{"compound": "rhombohedral Al₃VZr₂", "space_group": "R-3m", "method": "DFT (PBEsol)", "ρ [g/cm³]": 5.02, "decomposition energy (negative if stable) [meV atom⁻¹]": 27, "DOS at EF [per eV per atom]": 0.41}
{"compound": "NaCuSe", "space_group": "P63/mmc", "method": "r2SCAN meta-GGA", "ρ [g/cm³]": 4.60, "decomposition energy (negative if stable) [meV atom⁻¹]": 25, "cohesive energy Ec [eV atom⁻¹]": 3.23}
{"compound": "orthorhombic Al₄OsSr", "space_group": "Pmma", "method": "r2SCAN meta-GGA", "ρ [g/cm³]": 5.28, "decomposition energy (negative if stable) [meV atom⁻¹]": 81, "cohesive energy Ec [eV atom⁻¹]": 4.43, "DOS at EF [per eV per atom]": 0.47}
{"compound": "hexagonal Ga₉Ta₆Ti₂₄CsC₁₈O₆", "space_group": "P-62m", "method": "r2SCAN meta-GGA", "ρ [g/cm³]": 6.38, "decomposition energy (negative if stable) [meV atom⁻¹]": 75, "cohesive energy Ec [eV atom⁻¹]": 6.49, "DOS at EF [per eV per atom]": 0.37}